Simulation summary

Formula & System & Functional & Remark & Energy change on adsorption of the intact molecule (negative if bound) [eV] \\
\hline
α-cristobalite SiO$_2$(101) surface with 4.9 Si-H groups per nm² & butanethiol adsorbed, 1.63 nm² cell & r2SCAN+rVV10 & not checked against measurements & -0.42 \\
β-Si3N4(0001) with 6.0 OH and 6.0 NH per nm², carrying the product of Ru(dmbd)(CO)3 → Ru(dmbd)(CO)2* + CO & H2 adsorbed, 1.50 nm² cell & r2SCAN+rVV10 & not checked against measurements; the slab has a lower form & -0.08 \\
bare Ru(0001) & HfCl4 adsorbed on a full inhibitor layer of thiophene (bound by thiophene → C4H4S*; 2.5 per nm²), less one molecule per cell,, 1.57 nm² cell & rev-vdW-DF2//r2SCAN+rVV10 & not checked against measurements & -1.43 \\
Cu(111) (clean surface) & NH3 adsorbed on a full inhibitor layer of acetic acid (bound by AcOH → C2H3O2* + ½ H2; 6.7 per nm²), 1.48 nm² cell & optB88-vdW//r2SCAN+rVV10 & r2SCAN+rVV10 missed its lab check on layers' densities and losses; includes a rearrangement of the surface & -0.36 \\
bare W(110) & HfCl4 adsorbed on a full inhibitor layer of 3-hexyne (bound by hexyne → C6H9* + ½ H2; 3.4 per nm²), 1.48 nm² cell & optB88-vdW//r2SCAN+rVV10 & not checked against measurements & -0.58 \\
clean TiN(100) & bis(ethylbenzene)molybdenum adsorbed on a full inhibitor layer of acetic acid (bound by AcOH → C2H3O2* + ½ H2; 5.6 per nm²), less one molecule per cell,, 1.78 nm² cell & r2SCAN+rVV10 & not checked against measurements & -1.07 \\
a-Al$_2$O$_3$ with a surface OH coverage of 7.2 per nm² & (dimethylamino)dimethyl(3,3,3-trifluoropropyl)silane adsorbed, 1.11 nm² cell & rev-vdW-DF2//r2SCAN+rVV10 & not checked against measurements; one patch of a glass that a learned potential made; the slab has a lower form & -1.22 \\
amorphous HfO2 with 6.7 OH per nm² & dichlorobis(cyclopentadienyl)hafnium adsorbed on a full inhibitor layer of bis(dimethylamino)dimethylsilane (bound by SiMe2(NMe2)2 + H* → SiC4H12N* + C2H7N; 1.7 per nm²), 1.19 nm² cell & r2SCAN+rVV10 & not checked against measurements; one patch of a glass that a learned potential made & -0.67 \\